Relaxed structures from a DFT study of O on C's site at the intrinsic stacking fault on (111) in C (Fd-3m)

They can include metastable forms, forms that only their symmetry keeps from distorting, and reference structures, such as a clean host or a free molecule. Many lattices were held, and may come from another functional. Learned potentials proposed many of the starting structures, and made any amorphous part.

A periodic cell with the fault and a point defect at one site (263 C and 1 O atoms, net moment 2 μB), relaxed in r2SCAN:
264
Lattice="7.5537 -4.3611 0 0 8.7223 0 0 0 22.6721" pbc="T T T"
C 6.296 -2.184 1.514
C 2.519 -0.004 1.514
C 5.037 -0.004 1.514
C 1.26 2.177 1.514
C 3.778 2.177 1.514
C 6.296 2.177 1.514
C 0.001 4.357 1.514
C 2.519 4.357 1.514
C 5.037 4.357 1.514
C 1.26 6.538 1.514
C 3.778 6.538 1.514
C 0.001 8.718 1.514
C 3.778 -0.732 2.028
C 6.296 -0.732 2.028
C 0.001 1.449 2.028
C 2.519 1.449 2.028
C 5.037 1.449 2.028
C 1.26 3.629 2.027
C 3.778 3.629 2.028
C 6.296 3.63 2.028
C 0.001 5.81 2.027
C 2.519 5.81 2.027
C 5.037 5.81 2.028
C 1.26 7.991 2.028
C 3.779 -0.735 3.569
C 6.296 -0.735 3.57
C 0.001 1.446 3.569
C 2.519 1.446 3.569
C 5.037 1.446 3.57
C 1.26 3.626 3.569
C 3.778 3.626 3.57
C 6.296 3.626 3.569
C 0.001 5.807 3.569
C 2.519 5.807 3.569
C 5.037 5.807 3.57
C 1.26 7.988 3.569
C 5.038 -1.462 4.084
C 1.26 0.718 4.083
C 3.779 0.718 4.083
C 6.296 0.718 4.084
C 0.002 2.898 4.084
C 2.519 2.898 4.084
C 5.037 2.899 4.084
C 1.26 5.078 4.082
C 3.778 5.079 4.084
C 6.296 5.079 4.083
C 0.001 7.26 4.083
C 2.52 7.26 4.082
C 5.038 -1.465 5.626
C 1.26 0.715 5.625
C 3.779 0.715 5.625
C 6.296 0.715 5.626
C 0.002 2.895 5.626
C 2.519 2.895 5.626
C 5.036 2.896 5.626
C 1.26 5.074 5.622
C 3.778 5.076 5.626
C 6.296 5.077 5.625
C 0.001 7.256 5.623
C 2.52 7.256 5.623
C 6.297 -2.193 6.141
C 2.52 -0.012 6.137
C 5.038 -0.012 6.14
C 1.26 2.168 6.142
C 3.777 2.168 6.141
C 6.296 2.169 6.139
C 0.002 4.347 6.139
C 2.519 4.347 6.139
C 5.037 4.349 6.14
C 1.26 6.525 6.133
C 3.779 6.53 6.139
C 0 8.71 6.137
C 6.297 -2.196 7.685
C 2.52 -0.017 7.677
C 5.038 -0.014 7.682
C 1.26 2.165 7.687
C 3.777 2.165 7.685
C 6.295 2.167 7.681
C 0.001 4.344 7.682
C 2.519 4.344 7.682
C 5.036 4.348 7.682
C 1.26 6.518 7.668
C 3.779 6.528 7.681
C 0 8.705 7.677
C 3.78 -0.739 8.196
C 6.297 -0.742 8.198
C 0.003 1.436 8.201
C 2.517 1.435 8.201
C 5.037 1.44 8.198
C 1.26 3.617 8.201
C 3.777 3.619 8.198
C 6.295 3.622 8.196
C 0.001 5.796 8.191
C 2.52 5.796 8.191
C 5.037 5.801 8.197
C 1.26 7.965 8.173
C 3.781 -0.738 9.737
C 6.297 -0.743 9.739
C 5.037 1.443 9.738
C 7.553 1.433 9.729
C 1.26 3.616 9.746
C 3.777 3.618 9.739
C 6.293 3.623 9.737
C 2.522 5.794 9.729
C 5.037 5.804 9.738
C 1.26 7.946 9.693
C 0 1.428 9.752
C 2.52 1.428 9.752
C 1.26 0.641 10.201
C 7.548 2.881 10.24
C 2.526 7.242 10.24
C 5.036 -1.462 10.257
C 3.78 0.72 10.266
C 6.297 0.714 10.254
C 0.003 2.888 10.269
C 2.517 2.888 10.269
C 5.038 2.899 10.257
C 1.26 5.072 10.255
C 3.777 5.075 10.254
C 6.294 5.081 10.266
O 1.26 0.467 11.618
C 6.267 -3.615 11.833
C 5.029 -1.442 11.821
C 7.537 -1.437 11.833
C 3.806 0.746 11.833
C 6.302 0.737 11.819
C 2.536 2.924 11.833
C 5.045 2.92 11.821
C 7.546 2.877 11.802
C 1.26 5.079 11.82
C 3.771 5.099 11.819
C 2.527 7.238 11.802
C 3.772 -0.715 12.343
C 6.283 -0.692 12.343
C 5.07 1.464 12.342
C 6.301 3.646 12.343
C 3.791 3.669 12.343
C 0.002 5.803 12.338
C 2.518 5.803 12.338
C 5.003 5.825 12.342
C 1.26 7.916 12.271
C 7.312 -2.758 12.448
C 2.761 1.603 12.448
C 1.26 3.63 12.353
C 5.026 -2.895 13.909
C 7.522 -2.873 13.907
C 1.26 -0.701 13.861
C 3.777 -0.714 13.904
C 6.292 -0.705 13.909
C 2.551 1.488 13.907
C 5.047 1.467 13.909
C 1.26 3.644 13.913
C 6.296 3.647 13.904
C 3.781 3.657 13.909
C 0.003 5.824 13.903
C 2.517 5.824 13.903
C 6.285 -3.623 14.436
C 2.515 -1.437 14.407
C 5.034 -1.439 14.424
C 7.549 -1.43 14.439
C 1.26 0.749 14.379
C 3.788 0.739 14.436
C 6.298 0.743 14.429
C 2.524 2.931 14.439
C 5.039 2.922 14.424
C 1.26 5.1 14.424
C 3.775 5.104 14.429
C 0.004 7.285 14.407
C 1.26 0.74 15.943
C 6.291 -3.624 15.968
C 2.514 -1.439 15.955
C 5.036 -1.441 15.965
C 7.553 -1.437 15.97
C 3.782 0.737 15.968
C 6.297 0.74 15.967
C 2.52 2.924 15.97
C 5.037 2.92 15.965
C 1.26 5.101 15.965
C 3.776 5.101 15.967
C 0.005 7.283 15.955
C 3.775 -2.167 16.475
C 6.294 -2.169 16.48
C 0.002 0.012 16.47
C 2.517 0.012 16.47
C 5.038 0.011 16.482
C 1.26 2.192 16.472
C 3.779 2.192 16.481
C 6.298 2.194 16.475
C 0.001 4.375 16.483
C 2.518 4.375 16.483
C 5.035 4.372 16.482
C 1.26 6.555 16.474
C 3.776 -2.17 18.018
C 6.295 -2.172 18.02
C 0.003 0.009 18.015
C 2.517 0.009 18.015
C 5.038 0.009 18.021
C 1.26 2.187 18.016
C 3.778 2.189 18.02
C 6.297 2.191 18.018
C 0.001 4.371 18.022
C 2.518 4.371 18.022
C 5.036 4.37 18.021
C 1.26 6.552 18.018
C 5.036 -2.899 18.533
C 1.26 -0.718 18.531
C 3.777 -0.718 18.532
C 6.296 -0.719 18.535
C 0.001 1.461 18.531
C 2.518 1.461 18.531
C 5.038 1.462 18.533
C 1.26 3.642 18.533
C 3.777 3.642 18.535
C 6.296 3.643 18.532
C 0.001 5.824 18.534
C 2.518 5.824 18.534
C 5.036 -2.902 20.075
C 1.26 -0.722 20.074
C 3.777 -0.722 20.074
C 6.296 -0.722 20.076
C 0.001 1.458 20.074
C 2.519 1.458 20.074
C 5.037 1.459 20.075
C 1.26 3.638 20.075
C 3.778 3.639 20.076
C 6.296 3.639 20.074
C 0.001 5.82 20.075
C 2.519 5.82 20.075
C 6.296 -3.63 20.588
C 2.519 -1.449 20.589
C 5.036 -1.45 20.589
C 1.26 0.731 20.588
C 3.778 0.731 20.588
C 6.296 0.731 20.589
C 0.001 2.911 20.589
C 2.519 2.911 20.589
C 5.037 2.912 20.589
C 1.26 5.092 20.589
C 3.778 5.092 20.589
C 0.001 7.273 20.589
C 6.296 -3.634 22.13
C 2.519 -1.453 22.13
C 5.037 -1.453 22.13
C 1.26 0.727 22.13
C 3.778 0.727 22.13
C 6.296 0.727 22.131
C 0.001 2.908 22.13
C 2.519 2.908 22.13
C 5.037 2.908 22.13
C 1.26 5.088 22.13
C 3.778 5.089 22.131
C 0.001 7.269 22.13
C 3.778 -2.181 22.644
C 6.296 -2.181 22.644
C 0.001 0 22.644
C 2.519 0 22.644
C 5.037 0 22.644
C 1.26 2.18 22.644
C 3.778 2.18 22.644
C 6.296 2.18 22.644
C 0.001 4.36 22.644
C 2.519 4.36 22.644
C 5.037 4.361 22.644
C 1.26 6.541 22.644

A periodic cell with the fault and a point defect at one site (263 C and 1 O atoms), relaxed in r2SCAN:
264
Lattice="7.5537 -4.3611 0 0 8.7223 0 0 0 22.6721" pbc="T T T"
C 3.778 -2.182 1.513
C 6.296 -2.182 1.514
C 0.002 -0.001 1.513
C 2.52 -0.001 1.513
C 5.037 -0.001 1.513
C 1.261 2.179 1.513
C 3.779 2.179 1.514
C 6.297 2.179 1.513
C 0.002 4.36 1.513
C 2.52 4.36 1.513
C 5.038 4.36 1.513
C 1.261 6.54 1.514
C 5.037 -2.909 2.027
C 1.261 -0.728 2.027
C 3.778 -0.728 2.026
C 6.296 -0.728 2.027
C 0.002 1.453 2.027
C 2.52 1.453 2.027
C 5.038 1.453 2.027
C 1.26 3.633 2.026
C 3.779 3.633 2.027
C 6.297 3.633 2.027
C 0.002 5.813 2.027
C 2.52 5.813 2.027
C 5.037 -2.908 3.568
C 1.26 -0.728 3.567
C 3.778 -0.728 3.566
C 6.296 -0.728 3.568
C 0.001 1.453 3.568
C 2.52 1.453 3.567
C 5.038 1.453 3.567
C 1.26 3.633 3.567
C 3.779 3.634 3.567
C 6.297 3.634 3.567
C 0.001 5.813 3.567
C 2.519 5.813 3.567
C 6.296 -3.635 4.081
C 2.52 -1.455 4.08
C 5.036 -1.454 4.08
C 1.26 0.726 4.081
C 3.779 0.726 4.08
C 6.296 0.726 4.082
C 0.001 2.907 4.081
C 2.52 2.907 4.08
C 5.039 2.907 4.08
C 1.26 5.085 4.08
C 3.778 5.087 4.082
C 0.001 7.267 4.08
C 6.295 -3.634 5.622
C 5.036 -1.454 5.621
C 1.26 0.726 5.622
C 3.78 0.727 5.62
C 6.296 0.726 5.624
C 0 2.908 5.622
C 2.52 2.908 5.621
C 5.039 2.908 5.62
C 1.26 5.085 5.62
C 3.778 5.087 5.624
C 0.001 7.267 5.621
C 2.52 7.266 5.62
C 3.778 -2.181 6.136
C 6.293 -2.179 6.134
C 2.521 -0.002 6.131
C 5.037 0 6.136
C 1.26 2.182 6.133
C 3.782 2.182 6.131
C 6.297 2.181 6.137
C 0.001 4.36 6.138
C 2.519 4.36 6.137
C 5.037 4.361 6.138
C 1.26 6.537 6.13
C 0 8.721 6.133
C 3.777 -2.181 7.679
C 6.29 -2.178 7.673
C 2.523 -0.002 7.669
C 5.037 0.001 7.679
C 1.26 2.183 7.673
C 3.785 2.184 7.668
C 6.297 2.181 7.681
C 0 4.361 7.681
C 2.519 4.36 7.681
C 5.036 4.362 7.681
C 7.552 4.359 7.673
C 1.261 6.534 7.668
C 5.035 -2.907 8.194
C 7.546 -2.903 8.177
C 3.779 -0.727 8.193
C 6.294 -0.726 8.194
C 2.532 1.459 8.168
C 5.039 1.455 8.192
C 1.258 3.634 8.196
C 3.778 3.633 8.194
C 6.295 3.636 8.196
C 0.002 5.815 8.194
C 2.518 5.813 8.192
C 1.262 7.981 8.168
C 5.037 -2.907 9.737
C 1.263 -0.727 9.711
C 3.779 -0.727 9.737
C 6.295 -0.727 9.737
C 0.003 1.453 9.737
C 2.521 1.451 9.711
C 5.038 1.456 9.734
C 1.254 3.631 9.742
C 3.775 3.63 9.738
C 6.296 3.641 9.742
C 0.003 5.82 9.738
C 2.517 5.813 9.734
C 1.264 0.725 10.022
C 6.295 -3.626 10.261
C 2.52 -1.456 10.254
C 5.035 -1.452 10.256
C 7.547 -1.456 10.261
C 3.781 0.727 10.254
C 6.297 0.734 10.255
C 2.512 2.896 10.255
C 5.038 2.91 10.257
C 1.259 5.086 10.257
C 3.773 5.084 10.255
C 0.008 7.281 10.255
C 6.274 -3.614 11.834
C 5.034 -1.452 11.821
C 7.526 -1.444 11.834
C 3.817 0.723 11.825
C 6.298 0.753 11.82
C 2.502 2.874 11.819
C 5.042 2.912 11.823
C 1.258 5.082 11.823
C 3.757 5.073 11.82
C 2.542 7.237 11.825
C 0.022 7.3 11.819
O 1.482 0.599 11.894
C 3.794 -0.736 12.348
C 6.286 -0.691 12.343
C 5.057 1.465 12.344
C 1.248 3.621 12.35
C 3.772 3.621 12.345
C 6.302 3.652 12.35
C 0.01 5.827 12.345
C 2.52 5.793 12.344
C 5 5.806 12.343
C 7.314 -2.768 12.442
C 2.607 1.431 12.382
C 1.324 7.931 12.382
C 7.512 -2.883 13.9
C 3.785 -0.731 13.914
C 6.294 -0.715 13.91
C 2.536 1.45 13.921
C 5.045 1.458 13.912
C 1.257 3.629 13.912
C 3.778 3.631 13.91
C 6.3 3.639 13.912
C 0.004 5.816 13.91
C 2.52 5.807 13.912
C 5.026 5.81 13.91
C 1.273 7.983 13.921
C 5.039 -1.455 14.429
C 7.549 -1.444 14.441
C 1.26 0.727 14.414
C 3.788 0.723 14.436
C 6.298 0.731 14.431
C 2.521 2.906 14.431
C 5.04 2.909 14.428
C 1.261 5.085 14.428
C 3.775 5.085 14.43
C 6.285 5.088 14.441
C 0.003 7.268 14.431
C 2.528 7.262 14.436
C 2.524 -1.457 15.972
C 5.039 -1.455 15.97
C 1.261 0.727 15.962
C 3.783 0.725 15.972
C 6.298 0.729 15.971
C 0.001 2.912 15.973
C 2.52 2.906 15.969
C 5.038 2.908 15.97
C 1.261 5.087 15.97
C 3.778 5.085 15.971
C 6.292 5.086 15.973
C 0.003 7.269 15.969
C 3.781 -2.183 16.485
C 6.296 -2.181 16.485
C 0.002 0 16.48
C 2.521 -0.001 16.482
C 5.04 -0.001 16.485
C 1.26 2.18 16.48
C 3.78 2.18 16.483
C 6.297 2.181 16.484
C 0.002 4.363 16.487
C 2.519 4.36 16.484
C 5.036 4.36 16.486
C 1.262 6.541 16.483
C 3.78 -2.182 18.025
C 6.296 -2.181 18.025
C 0.003 0 18.022
C 2.52 -0.001 18.023
C 5.039 -0.001 18.025
C 1.261 2.179 18.022
C 3.779 2.18 18.024
C 6.297 2.18 18.024
C 0.002 4.362 18.025
C 2.52 4.36 18.024
C 5.037 4.36 18.025
C 1.261 6.541 18.024
C 5.038 -2.909 18.539
C 1.261 -0.728 18.537
C 3.779 -0.728 18.537
C 6.297 -0.728 18.539
C 0.002 1.453 18.537
C 2.52 1.453 18.537
C 5.038 1.453 18.538
C 1.261 3.633 18.537
C 3.778 3.633 18.538
C 6.297 3.634 18.537
C 0.002 5.815 18.538
C 2.52 5.814 18.538
C 5.038 -2.909 20.079
C 1.261 -0.728 20.078
C 3.779 -0.728 20.078
C 6.297 -0.728 20.079
C 0.002 1.452 20.078
C 2.52 1.453 20.078
C 5.038 1.453 20.078
C 1.261 3.633 20.078
C 3.778 3.633 20.078
C 6.297 3.633 20.078
C 0.002 5.814 20.079
C 2.52 5.814 20.078
C 6.297 -3.635 20.591
C 2.52 -1.455 20.591
C 5.038 -1.455 20.592
C 1.261 0.726 20.591
C 3.779 0.726 20.591
C 6.297 0.726 20.592
C 0.002 2.906 20.591
C 2.52 2.906 20.591
C 5.038 2.906 20.591
C 1.261 5.087 20.591
C 3.779 5.087 20.592
C 0.002 7.268 20.592
C 6.297 -3.635 22.132
C 2.52 -1.455 22.132
C 5.038 -1.455 22.132
C 1.261 0.726 22.132
C 3.779 0.726 22.132
C 6.297 0.726 22.132
C 0.002 2.906 22.132
C 2.52 2.906 22.132
C 5.038 2.906 22.132
C 1.261 5.087 22.132
C 3.779 5.087 22.132
C 0.002 7.268 22.132
C 3.779 -2.182 22.645
C 6.296 -2.182 22.645
C 0.002 -0.001 22.645
C 2.52 -0.001 22.645
C 5.038 -0.001 22.645
C 1.261 2.179 22.645
C 3.779 2.179 22.645
C 6.297 2.179 22.645
C 0.002 4.36 22.645
C 2.52 4.36 22.645
C 5.038 4.36 22.645
C 1.261 6.54 22.645

A periodic cell with the fault and a point defect at one site (263 C and 1 O atoms), relaxed in r2SCAN:
264
Lattice="7.5537 -4.3611 0 0 8.7223 0 0 0 22.6721" pbc="T T T"
C 3.783 -2.178 1.515
C 6.3 -2.178 1.515
C 0.006 0.003 1.513
C 2.524 0.003 1.515
C 5.042 0.003 1.514
C 1.265 2.184 1.515
C 3.782 2.183 1.515
C 6.301 2.184 1.514
C 0.005 4.364 1.515
C 2.523 4.364 1.515
C 5.042 4.364 1.514
C 1.265 6.545 1.515
C 5.042 -2.904 2.029
C 1.266 -0.723 2.028
C 3.783 -0.724 2.029
C 6.301 -0.724 2.029
C 0.007 1.457 2.028
C 2.524 1.457 2.029
C 5.042 1.457 2.028
C 1.265 3.638 2.029
C 3.783 3.638 2.028
C 6.303 3.638 2.027
C 0.006 5.818 2.029
C 2.524 5.818 2.029
C 5.044 -2.903 3.571
C 1.268 -0.722 3.571
C 3.785 -0.723 3.571
C 6.303 -0.723 3.571
C 0.009 1.458 3.571
C 2.526 1.458 3.571
C 5.045 1.458 3.569
C 1.267 3.639 3.571
C 3.786 3.639 3.569
C 6.305 3.64 3.567
C 0.008 5.82 3.571
C 2.526 5.82 3.571
C 6.305 -3.629 4.084
C 5.045 -1.45 4.085
C 2.526 -1.448 4.085
C 1.268 0.732 4.086
C 3.786 0.731 4.084
C 6.304 0.731 4.084
C 0.009 2.911 4.085
C 2.526 2.913 4.084
C 5.049 2.915 4.078
C 1.267 5.094 4.085
C 3.785 5.093 4.084
C 0.01 7.274 4.084
C 6.306 -3.628 5.627
C 2.528 -1.445 5.628
C 5.046 -1.449 5.629
C 1.27 0.733 5.63
C 3.789 0.735 5.625
C 6.305 0.731 5.625
C 0.013 2.911 5.628
C 2.531 2.914 5.625
C 5.052 2.917 5.613
C 1.269 5.094 5.628
C 3.786 5.095 5.625
C 0.011 7.275 5.628
C 3.785 -2.174 6.14
C 6.309 -2.177 6.144
C 0.012 0.007 6.145
C 2.528 0.008 6.147
C 5.046 0.005 6.14
C 1.271 2.185 6.147
C 3.802 2.195 6.123
C 6.308 2.187 6.136
C 0.01 4.365 6.14
C 2.527 4.368 6.14
C 5.048 4.369 6.136
C 1.269 6.552 6.144
C 3.804 2.196 7.648
C 3.783 -2.171 7.681
C 6.304 -2.176 7.69
C 0.007 0.003 7.692
C 2.531 0.02 7.693
C 5.046 0.005 7.681
C 1.283 2.181 7.693
C 6.307 2.182 7.678
C 0.011 4.362 7.681
C 2.527 4.367 7.681
C 5.043 4.37 7.678
C 1.268 6.548 7.69
C 5.039 -2.9 8.195
C 1.264 -0.704 8.215
C 3.782 -0.719 8.198
C 6.304 -0.726 8.197
C 0.022 1.446 8.215
C 2.567 1.481 8.198
C 5.054 1.459 8.189
C 1.269 3.634 8.198
C 3.79 3.647 8.189
C 6.297 3.635 8.196
C 0.008 5.813 8.195
C 2.524 5.822 8.197
C 5.012 -2.893 9.736
C 7.457 -2.898 9.744
C 3.777 -0.707 9.734
C 6.298 -0.733 9.736
C 5.071 1.446 9.734
C 2.711 1.565 9.653
C 1.276 3.624 9.734
C 6.283 3.627 9.736
C 3.788 3.668 9.734
C 0.001 5.786 9.737
C 2.514 5.82 9.737
C 1.219 7.907 9.745
C 3.796 0.755 10.228
C 2.553 2.909 10.228
C 2.511 -1.433 10.266
C 5.03 -1.447 10.254
C 6.313 0.714 10.253
C 0.014 2.891 10.266
C 5.038 2.908 10.252
C 7.531 2.86 10.257
C 1.263 5.079 10.254
C 3.775 5.109 10.253
C 6.243 5.091 10.257
O 0.932 0.537 10.425
C 5.028 -1.456 11.818
C 7.55 -1.461 11.824
C 3.77 0.728 11.798
C 6.29 0.718 11.818
C 2.516 2.9 11.798
C 5.029 2.903 11.816
C 7.538 2.886 11.825
C 1.253 5.081 11.818
C 3.767 5.088 11.818
C 6.269 5.085 11.825
C 2.51 7.269 11.824
C 1.204 0.694 11.891
C 3.77 -0.724 12.334
C 6.287 -0.732 12.342
C 2.501 1.444 12.298
C 5.026 1.449 12.336
C 7.544 1.44 12.346
C 1.258 3.626 12.334
C 3.768 3.627 12.336
C 6.281 3.626 12.342
C 2.51 5.81 12.342
C 5.02 5.812 12.346
C 7.524 -2.912 12.362
C 1.24 7.971 12.362
C 7.537 -2.911 13.918
C 3.769 -0.729 13.902
C 6.286 -0.732 13.906
C 2.504 1.445 13.892
C 5.027 1.449 13.901
C 7.545 1.445 13.908
C 1.253 3.628 13.902
C 3.769 3.629 13.901
C 6.285 3.628 13.907
C 2.51 5.81 13.905
C 5.024 5.811 13.908
C 1.248 7.983 13.918
C 5.027 -1.457 14.423
C 7.546 -1.457 14.426
C 1.249 0.721 14.425
C 3.767 0.723 14.416
C 6.286 0.721 14.424
C 2.51 2.9 14.416
C 5.027 2.902 14.422
C 7.543 2.899 14.429
C 1.252 5.081 14.423
C 3.768 5.082 14.424
C 6.282 5.083 14.429
C 2.512 7.262 14.426
C 5.029 -1.457 15.963
C 7.548 -1.457 15.965
C 1.253 0.723 15.965
C 3.769 0.724 15.96
C 6.288 0.723 15.964
C 2.512 2.901 15.96
C 5.029 2.903 15.963
C 7.546 2.902 15.967
C 1.253 5.083 15.964
C 3.77 5.083 15.964
C 6.287 5.084 15.966
C 2.513 7.264 15.965
C 6.289 -2.184 16.478
C 2.513 -0.003 16.477
C 5.029 -0.003 16.476
C 7.548 -0.003 16.478
C 1.254 2.177 16.477
C 3.771 2.176 16.476
C 6.288 2.176 16.479
C 2.512 4.356 16.476
C 5.029 4.357 16.479
C 7.547 4.357 16.479
C 1.254 6.537 16.478
C 3.771 6.538 16.478
C 6.291 -2.183 18.02
C 2.515 -0.002 18.019
C 5.032 -0.002 18.019
C 7.55 -0.002 18.02
C 1.256 2.178 18.019
C 3.773 2.178 18.019
C 6.291 2.178 18.02
C 2.515 4.358 18.019
C 5.032 4.358 18.02
C 7.55 4.359 18.02
C 1.256 6.539 18.02
C 3.774 6.539 18.02
C 7.551 -2.909 18.533
C 3.774 -0.729 18.533
C 6.292 -0.729 18.533
C 2.515 1.452 18.533
C 5.033 1.452 18.534
C 7.551 1.452 18.534
C 1.256 3.632 18.534
C 3.774 3.632 18.533
C 6.292 3.632 18.534
C 2.515 5.812 18.533
C 5.033 5.813 18.534
C 1.256 7.993 18.533
C 1.259 -0.728 20.075
C 3.776 -0.728 20.075
C 6.294 -0.727 20.075
C 0 1.453 20.075
C 2.518 1.453 20.075
C 5.035 1.453 20.075
C 1.259 3.634 20.075
C 3.776 3.633 20.075
C 6.294 3.634 20.076
C -0.001 5.814 20.075
C 2.517 5.814 20.075
C 5.035 5.814 20.075
C 6.295 -3.634 20.589
C 2.518 -1.454 20.589
C 5.036 -1.454 20.589
C 1.259 0.727 20.589
C 3.777 0.727 20.589
C 6.295 0.727 20.589
C 0 2.907 20.589
C 2.518 2.907 20.589
C 5.036 2.907 20.589
C 1.259 5.088 20.589
C 3.777 5.088 20.589
C 0 7.268 20.589
C 6.297 -3.633 22.131
C 2.521 -1.453 22.131
C 5.038 -1.453 22.131
C 1.262 0.728 22.131
C 3.779 0.728 22.131
C 6.297 0.728 22.131
C 0.003 2.909 22.131
C 2.52 2.909 22.131
C 5.038 2.909 22.131
C 1.261 5.089 22.131
C 3.779 5.089 22.131
C 0.003 7.27 22.131
C 3.78 -2.179 22.645
C 6.298 -2.179 22.645
C 0.004 0.002 22.644
C 2.521 0.002 22.645
C 5.039 0.001 22.645
C 1.262 2.182 22.645
C 3.78 2.182 22.645
C 6.298 2.182 22.645
C 0.003 4.363 22.645
C 2.521 4.363 22.645
C 5.039 4.363 22.645
C 1.262 6.543 22.645
